Simulation summary

Crystal  Symmetry  Theory  Result
Tl2CdSnSe4  I-42m  r²SCAN+rVV10  lowest optical phonon frequency 25 cm^-1; highest zone-centre phonon wavenumber with the longitudinal-optical (LO) correction 249 cm^-1; vibrational frequency of thallium moving in phase with its own copies 44 cm^-1
KGaGe  P63/mmc  r²SCAN+rVV10  lowest optical phonon frequency 44 cm^-1; highest zone-centre phonon wavenumber with the longitudinal-optical (LO) correction 289 cm^-1; vibrational frequency of potassium moving in phase with its own copies 106.3 cm^-1